tetragonal Zn<sub>3</sub>RuO<sub>4</sub> (space group No. 139), (112)-oriented surface; r²SCAN; surface energy per unit area 1.1 J/m2
LiBa3RuNb4O15 (space group P-1), (100) surface; r²SCAN (remark: may be polar); surface energy per unit area 1.0 J/m2
LaCoGe (space group I41md), (101) surface; r²SCAN; surface energy per unit area 1.2 J/m2
monoclinic FeF<sub>3</sub> (space group No. 11), (001)-oriented surface; r2SCAN+U; surface energy per unit area 0.5 J/m2
LiHfMnH6(211) surface (space group #216), spin polarization neglected; r²SCAN (remark: may be polar); surface energy per unit area 1.6 J/m2
CaF2-type FeSi<sub>2</sub>, (331)-oriented surface; r²SCAN (remark: perhaps lowered by a distortion); surface energy per unit area 1.6 J/m2
tetragonal ZnAl<sub>2</sub>Se<sub>4</sub> (space group No. 82), (102)-oriented surface; r²SCAN; surface energy per unit area 0.6 J/m2
tetragonal Sr<sub>2</sub>Al<sub>2</sub>SiO<sub>7</sub> (space group No. 113), (102)-oriented surface; r²SCAN; surface energy per unit area 1.2 J/m2
monoclinic Li<sub>3</sub>AlF<sub>6</sub> (space group No. 12), (001)-oriented surface; r²SCAN (remark: may be polar); surface energy per unit area 1.9 J/m2
zinc-blende CrTe, (331)-oriented surface; r²SCAN; surface energy per unit area 0.2 J/m2
cubic Si<sub>7</sub>C (space group No. 215), (100)-oriented surface; r²SCAN; surface energy per unit area 1.3 J/m2
tetragonal SrTa<sub>2</sub>H<sub>7</sub> (space group No. 109), (101)-oriented surface; r²SCAN; surface energy per unit area 0.9 J/m2
monoclinic RbCdInBi<sub>2</sub> (space group No. 10), (11-2)-oriented surface; r2SCAN+rVV10; surface energy per unit area 0.4 J/m2
MgSnSb2 (space group I-42d), (211) surface; r2SCAN+rVV10; surface energy per unit area 0.6 J/m2
PbMn2F6 (space group Pmn21), (010) surface; r2SCAN+U; surface energy per unit area 0.5 J/m2
orthorhombic CeCoB<sub>4</sub> (space group No. 65), (131)-oriented surface; r²SCAN; surface energy per unit area 2.0 J/m2